| compound | space group | theory | result |
|---|---|---|---|
| orthorhombic Hf2Sn | Cmmm | DFT (r2SCAN) | imaginary part of the dielectric constant due to interband transitions at 3 eV 14; imaginary part of the dielectric constant due to interband transitions at 5 eV 11 |
| monoclinic LaRuSn | C2/m | DFT (r2SCAN) | bulk modulus K 76 GPa |
| tetragonal ScMg4Pd15 | P4/mmm | DFT (r2SCAN) | reflectivity at 450 nm 62 %; reflectivity at 550 nm 56 %; reflectivity at 633 nm 53 %; reflectivity at 650 nm 53 % |
| NaCl-type AmP | - | DFT (r2SCAN) | volume-normalized absorption cross section of a small nanosphere in water (400–700 nm) 16 μm²/μm³; volume-normalized absorption cross section of a small nanosphere in water (700–1350 nm) 9.7 μm²/μm³ |